amorphous Si3N4 with 4.3 NH2 and 4.3 NH per nm², surface Si atom (bonded to 4 N; 3.6 Å below the adsorbate-free surface's top heavy atom) beside intact adsorbed BuNH2, coverage 0.86 per nm²
functional: PBEsol ΔSCF on r²SCAN+rVV10 geometries
remark: its lab check passed, but had no case like this; one small patch, and a learned potential made the glass; the surface is metastable, as it has a lower form; a bond of the surface opens
core-level Si 2p3/2 binding energy (from the vacuum level of the adsorbate-free surface, calibrated to one measured line): 105.26 eV
core-level Si 2p3/2 binding-energy shift (relative to the substrate's own line): 0.15 eV

P in place of one Al atom 1.1 Å below the Al-terminated Al3Ti(110) surface
functional: BEEF-vdW on rescaled rev-vdW-DF2 geometries
remark: the same calculation in rev-vdW-DF2 missed its lab check on pure metals
substitution energy (P taken from gaseous PH3 minus 3/2 H2, Al returned to solid Al): -0.57 eV
segregation energy (from the like site 4.0 Å deep, negative if this site is favored): 0.19 eV